Simulation summary

We ran PBE on a (111)-oriented vacancy-ordered double perovskite cesium tellurium iodide surface (film 20.1 angstroms in thickness) and found that its ionization potential is 5.75 eV.
We ran LAK on a (11-20)-oriented CuPt-ordered InGaSb2 surface (film 11.4 angstroms in thickness) and found that its ionization potential is 4.69 eV.
We ran r2SCAN+D3(BJ) on a sheet of portlandite CaH2O2 (1-layer) and found that its ionization potential is 5.24 eV.
We ran revPBE on a (10-10)-oriented CsNiCl3-type cesium cadmium bromide surface (film 6.8 angstroms in thickness) and found that its ionization potential is 5.62 eV.
We ran PBE on a (110)-oriented zinc-blende cadmium sulfide surface in F-43m (film 8.4 angstroms in thickness) and found that its ionization potential is 6.01 eV. As measured, CdS (phase not stated) has an ionisation energy of 6.7 eV (single crystal, (110) face, 1x1 surface).
We ran PBE0 on a (001)-oriented rock-salt scandium nitride surface in Fm-3m (film 11.3 angstroms in thickness) and found that its ionization potential is 4.43 eV.
When a (001)-oriented alpha-sodium metavanadate surface (film 11.1 angstroms in thickness) is calculated with PBEsol, the ionization potential is 6.85 eV.
When a (10-10)-oriented wurtzite silicon carbide surface (8.0 Å film with H-terminated surfaces) is calculated with PBE, the ionization potential is 5.00 eV.